First-principles data

formula  symmetry  method  calculated band gap [eV]
TlSbO3  R-3  HSE  3.2